[LAK on r²SCAN geometries] low-density amorphous InGaZnO₄ (5.53 g/cm³), O atom (bonded to 2 Ga and 1 Zn; 3.38 Å from the defect) at an O vacancy holding one H (charge +1; as H on metal; the missing O was bonded to 1 Ga and 3 Zn; nearest metals Ga at 1.9 Å, Zn at 2.1 Å, Zn at 2.7 Å, Zn at 3.3 Å and Zn at 3.4 Å) (remark: such values missed their lab check; a learned potential made the glass): C_Q(¹⁷O) = 4.98 MHz
[r²SCAN+rVV10] tBuCOOH adsorbed on amorphous SiO2 with 4.1 OH per nm², coverage 0.69 per nm², intact (remark: one small patch, and a learned potential made the glass; the surface is metastable, as it has a lower form): shortest O-H···O hydrogen bond length, from surface H to acceptor O = 1.74 angstrom, largest change in C–O bond distance upon adsorption = -0.032 angstrom, largest change in O–H bond distance upon adsorption = 0.016 angstrom